Calculated properties

## Sc2MoOs3 in P-3m1
r2SCAN+rVV10 results
density: 13.36 g/cm³
cohesive energy: 7.03 eV/atom
states at Fermi level: 0.196 per eV per atom

## AgCuCo2O4 in R-3m
r2SCAN+U results
density: 7.07 g/cm³
energy above competing phases: 14 meV/atom

## Sc3VN4 in P63/mmc
DFT-r2SCAN results
density: 4.76 g/cm³
energy above competing phases: 64 meV/atom
cohesive energy: 6.39 eV/atom

## Rh3InBi2 in P-6
rev-vdW-DF2 results
density: 11.17 g/cm³
states at Fermi level: 0.545 per eV per atom

## SnAs (tin arsenide) in C2/m
r2SCAN+rVV10 results
density: 5.76 g/cm³
energy above competing phases: 11 meV/atom
cohesive energy: 3.35 eV/atom

## LiMoOCl2F3 in C2/m
rev-vdW-DF2 results
density: 2.61 g/cm³

## ordered Ga0.5Al1.5Se3 in P1
DFT-r2SCAN results
density: 4.09 g/cm³
energy above competing phases: 3 meV/atom
cohesive energy: 3.81 eV/atom

## (OF2)(SF6) in P-1
r2SCAN+rVV10 results
density: 2.63 g/cm³
energy above competing phases: 30 meV/atom
cohesive energy: 2.68 eV/atom

## Mg15Ni14O32 in R32
r2SCAN+U results
density: 4.90 g/cm³
energy above competing phases: 40 meV/atom

## Th5In3B in P63/mcm
DFT-PBEsol results
density: 10.34 g/cm³
energy above competing phases: 49 meV/atom
states at Fermi level: 0.92 per eV per atom

## KTlY2Hg2Te6 in Pmmn
DFT-r2SCAN results
density: 6.43 g/cm³
energy above competing phases: 28 meV/atom
cohesive energy: 3.16 eV/atom

## V3O7 (trivanadium heptoxide) in R3m
r2SCAN+U results
density: 1.32 g/cm³
energy above competing phases: 78 meV/atom
experiment: V3O7 (C2/c): density 3.61 g/cm³

## L12 Fe3Ga in Pm-3m
DFT-r2SCAN results
density: 8.16 g/cm³
energy above competing phases: -26 meV/atom
cohesive energy: 4.33 eV/atom
states at Fermi level: 0.39 per eV per atom

## KInSb3P in Pnma
DFT-r2SCAN results
density: 4.70 g/cm³
energy above competing phases: 11 meV/atom
cohesive energy: 2.71 eV/atom

## Sc2HfIr3 in Cmmm
DFT-r2SCAN results
density: 13.79 g/cm³
energy above competing phases: 23 meV/atom
cohesive energy: 7.04 eV/atom
states at Fermi level: 0.51 per eV per atom

## BaCuO2 (barium cuprate) in P3121
r2SCAN+U results
density: 5.86 g/cm³
energy above competing phases: 86 meV/atom

## PbSn2GeTe4 in R3m
r2SCAN+rVV10 results
density: 6.86 g/cm³
energy above competing phases: 23 meV/atom
cohesive energy: 3.27 eV/atom

## CsBaP in F-43m
DFT-r2SCAN results
density: 3.98 g/cm³
energy above competing phases: 179 meV/atom
cohesive energy: 2.75 eV/atom

## brannerite-type magnesium metavanadate in C2/m
DFT-r2SCAN results
density: 3.66 g/cm³
energy above competing phases: 13 meV/atom
cohesive energy: 5.77 eV/atom

## ordered Mg0.5Zn0.5Hf0.5Ti0.5Al2 in Pmm2
DFT-r2SCAN results
density: 5.33 g/cm³
cohesive energy: 3.93 eV/atom
states at Fermi level: 0.285 per eV per atom

## CoBe8Ga in R3m
DFT-r2SCAN results
density: 3.84 g/cm³
energy above competing phases: 91 meV/atom
cohesive energy: 3.82 eV/atom
states at Fermi level: 0.25 per eV per atom

## PbBi in P63/mmc
DFT-r2SCAN results
density: 10.11 g/cm³
cohesive energy: 2.47 eV/atom
states at Fermi level: 0.595 per eV per atom

## K10Cd4Si4O17 in R3c
r2SCAN+rVV10 results
density: 3.58 g/cm³
energy above competing phases: 69 meV/atom
cohesive energy: 4.50 eV/atom

## Al2V2S5 in R3m
r2SCAN+rVV10 results
density: 3.09 g/cm³
energy above competing phases: 13 meV/atom
cohesive energy: 4.92 eV/atom